Computed values

When the point defect Arᵢ⁰ in La₃Ru₂ (space group R-3c, rhombohedral) (30-atom host supercell, La-rich regime) is calculated with r²SCAN+SOC (remark: doubtful: it includes the strain energy of another functional's geometry), the E_f is 2.0 eV.
When a neutral Si vacancy (site 1 of 3) in Mg3GeSi4N8 (space group C2) (32-atom cell, from the pure elements) is calculated with WC (remark: doubtful: it includes the strain energy of another functional's geometry), the E_f is 5.2 eV.
When a neutral I vacancy (site 2 of 2) in GaI2 (space group C2) (48-atom cell, I-rich) is calculated with HSE06, the E_f is 1.9 eV.
When the point defect V_Sb⁰ in BaCaSb (space group P4/nmm, tetragonal) (24-atom cell, chemical potentials of the pure elements) is calculated with r²SCAN+SOC (remark: doubtful: it includes the strain energy of another functional's geometry), the E_f is 3.9 eV.
When the point defect Clᵢ⁰ in Cs₂SeF₂Cl₄ (space group I4/mmm, tetragonal) (36-atom cell, chemical potentials of the pure elements) is calculated with TM (remark: doubtful: it includes the strain energy of another functional's geometry), the E_f is 0.9 eV.
When the point defect Nᵢ⁰ in VNi₂Al₃ (space group P4/mmm, tetragonal) (24-atom cell, chemical potentials of the pure elements) is calculated with LAK (remark: doubtful: it includes the strain energy of another functional's geometry), the E_f is -1.2 eV.
When the point defect V_Al⁰ in ordered Ga₀.₇₅Al₀.₂₅P₀.₅Sb₀.₅ (space group Cmm2, orthorhombic) (32-atom cell, chemical potentials of the pure elements) is calculated with mBEEF (remark: doubtful: it includes the strain energy of another functional's geometry), the E_f is 3.1 eV.
When a neutral Rh interstitial in YRhBC (space group P4/nmm) (32-atom cell, from the pure elements) is calculated with r²SCAN+rVV10 (remark: doubtful: it includes the strain energy of another functional's geometry), the E_f is 3.1 eV.
We ran r²SCAN+D3(BJ) on the point defect V_In⁰ (site 2 of 2) in ordered Sc₀.₆₂₅In₀.₂₅Ga₀.₁₂₅N (space group Cm, monoclinic) (32-atom cell, chemical potentials of the pure elements) (remark: doubtful: it includes the strain energy of another functional's geometry) and found that its E_f is 6.1 eV.
When a neutral I-on-Cl antisite (site 2 of 3) in VCl2I (space group Amm2) (32-atom cell, from the pure elements) is calculated with HSE06+D3(BJ) (remark: doubtful: it includes the strain energy of another functional's geometry), the E_f is 0.8 eV.
When the point defect V_Ca⁰ in Ca₂PdZn₃Al₄ (space group P-4m2, tetragonal) (30-atom cell, chemical potentials of the pure elements) is calculated with r2SCAN (remark: doubtful), the E_f is 3.3 eV.
We ran PBEsol on the point defect Liᵢ⁰ in Pb₇S₂Se₃Te₂ (space group P-1, triclinic) (28-atom cell, chemical potentials of the pure elements) and found that its E_f is -0.5 eV.
When the point defect V_Sc⁰ in Sc₄TiAl₃ (space group P4/mmm, tetragonal) (32-atom cell, chemical potentials of the pure elements) is calculated with HSE06 (remark: doubtful: it includes the strain energy of another functional's geometry), the E_f is 2.5 eV.
We ran PBEsol on the point defect V_Al⁰ (4-fold site) in SrAl₃Si (space group I4mm, tetragonal) (45-atom cell, chemical potentials of the pure elements) and found that its E_f is 0.6 eV.
We ran SevenNet-l3i5 (machine-learned potential) on the point defect V_Ge⁰ in La₃RhAl₃Ge₂ (space group P31m, trigonal) (27-atom cell, chemical potentials of the pure elements) and found that its E_f is 1.6 eV.
We ran vdW-DF3-opt1 on the point defect Zrᵢ⁰ in ordered Hf₀.₅Zr₀.₅Pd₂In (space group P-6m2, hexagonal) (32-atom cell, chemical potentials of the pure elements) (remark: doubtful: it includes the strain energy of another functional's geometry) and found that its E_f is 0.5 eV.
When the point defect V_Ni⁰ in NiZnGa (space group P4₂/mmc, tetragonal) (24-atom cell, chemical potentials of the pure elements) is calculated with HSE06 (remark: doubtful: it includes the strain energy of another functional's geometry), the E_f is 1.5 eV.
When the point defect Sb_As⁰ in ordered InAs₀.₂₅Sb₀.₇₅ (space group I-42m, tetragonal) (32-atom cell, chemical potentials of the pure elements) is calculated with HSE06 (remark: doubtful: it includes the strain energy of another functional's geometry), the E_f is 0.2 eV.
We ran r²SCAN+SOC on the point defect V_Sr⁰ in Sr₂Cu₄GeAs₃ (space group P-4m2, tetragonal) (30-atom cell, chemical potentials of the pure elements) (remark: doubtful: it includes the strain energy of another functional's geometry) and found that its E_f is 3.8 eV.
We ran PET-OMat-S (machine-learned potential) on the point defect V_Ta⁰ in TiTa₂Nb₆ (space group C2/m, monoclinic) (36-atom cell, chemical potentials of the pure elements) and found that its E_f is 2.6 eV.
We ran OFR2 on a neutral C interstitial in Hf3Ta2NbC6 (space group P-1) (24-atom cell, from the pure elements) (remark: doubtful: it includes the strain energy of another functional's geometry) and found that its E_f is 4.4 eV.
We ran PBEsol on the point defect Rh_Y⁰ in YScRhNi (space group F-43m, cubic) (32-atom cell, chemical potentials of the pure elements) and found that its E_f is 1.3 eV.
When the point defect V_O⁰ in ordered Mg₀.₅Zn₀.₅O (space group I-42d, tetragonal) (32-atom supercell at +0.75% equibiaxial strain parallel to (001), pure elements as reservoirs) is calculated with PBEsol, the E_f is 4.8 eV.
When a neutral Al vacancy (site 4 of 6) in Ga4Al6P5Sb5 (space group P1) (40-atom cell, from the pure elements) is calculated with TM (remark: doubtful: it includes the strain energy of another functional's geometry), the E_f is 2.0 eV.